DFT results

According to RPBE ΔSCF on r²SCAN+rVV10 geometries, a Cl atom (bonded to Ta, and to 2 Ru of the surface; one of 2 alike) of intact adsorbed TaCl5 on pristine Ru(0001) (θ = 0.99 nm⁻²) (remark: not checked against measurements) has a ΔE_B(Cl 2p3/2) vs. TaCl₅(g) (Cl bound to Ta, 2.32 Å from its heavy neighbor) after adding the work function Φ of the adsorbate-free surface of -1.59 eV.

According to PBEsol ΔSCF on r²SCAN+rVV10 geometries, a Cl atom (bonded to Ti, and to 3 Mo of the surface; one of 2 alike) of intact adsorbed TiCl4 on pristine Mo(110) (θ = 0.89 nm⁻²) (remark: not checked against measurements; partly dissociated, with a bond stretched by over 18%; at best metastable, as a reacted form is lower) has a Cl 2p3/2 core-electron binding energy shift (ΔCEBE) relative to Cl bound to Ti in an isolated TiCl₄ molecule once the adsorbate-free substrate's work function is added of -1.67 eV.

At the RPBE ΔSCF on r²SCAN+rVV10 geometries level, a Cl atom (bonded to W, and to Al and 2 Ru of the surface) of intact adsorbed WCl6 on bare, unpassivated (110) RuAl (θ = 1.00 nm⁻²) (remark: not checked against measurements; at best metastable, as a reacted form is lower) shows a Cl 2p3/2 core-electron binding energy shift (ΔCEBE) relative to Cl bound to W in an isolated WCl₆ molecule once the adsorbate-free substrate's work function is added of -1.56 eV.

According to PBEsol ΔSCF on r²SCAN+rVV10 geometries, a Cl atom (bonded to Hf; one of 4 alike) of intact adsorbed HfCl4 on dehydrated amorphous SiO₂ with strained, exposed Si sites and 1.4 free OH/nm² (θ = 0.69 nm⁻²) (remark: not checked against measurements; one small patch, and a learned potential made the glass; the surface is metastable, as it has a lower form; at best metastable, as a reacted form is lower) has a Cl 2p3/2 BE shift (reference: Cl attached to Hf in HfCl₄ vapor) of -1.17 eV.